According to HSE06, orthorhombic NH<sub>4</sub>HCO<sub>3</sub> (Pccn, no. 56) has a calculated minimum direct energy gap of 7.29 eV and a calculated fundamental gap including spin–orbit effects of 7.29 eV.
According to HSE06, orthorhombic cesium lithium barium fluoride CsLiBaF<sub>4</sub> (Cmcm, no. 63) has a calculated minimum direct energy gap of 8.23 eV and a calculated fundamental gap including spin–orbit effects of 8.13 eV.
According to r²SCAN, monoclinic Ag<sub>2</sub>Mg(SeO<sub>3</sub>)<sub>2</sub> (C2/m, no. 12) has a calculated minimum direct energy gap of 2.65 eV.
At the HSE06 level, KSF5 (Pnma) shows a calculated minimum direct energy gap of 6.58 eV and a calculated fundamental gap including spin–orbit effects of 6.58 eV.
According to HSE06, tetragonal calcium lanthanum molybdenum oxide CaLaMo<sub>2</sub>O<sub>8</sub> (I-4, no. 82) has a calculated minimum direct energy gap of 1.40 eV.
According to HSE06, Ra2Ca2Bi2S (I4/mmm) has a calculated minimum direct energy gap of 1.00 eV, a calculated fundamental gap including spin–orbit effects of 0.39 eV and a calculated minimum vertical band gap in the presence of SOC of 0.39 eV.
At the HSE06 level, hexagonal potassium manganese telluride K<sub>6</sub>MnTe<sub>4</sub> (P6<sub>3</sub>mc, no. 186) shows a calculated minimum direct energy gap of 2.55 eV and a calculated fundamental gap including spin–orbit effects of 2.47 eV.
According to HSE06, monoclinic Cd<sub>3</sub>(SeO<sub>3</sub>)<sub>2</sub>Cl<sub>2</sub> (C2/m, no. 12) has a calculated minimum direct energy gap of 4.59 eV and a calculated fundamental gap including spin–orbit effects of 4.42 eV.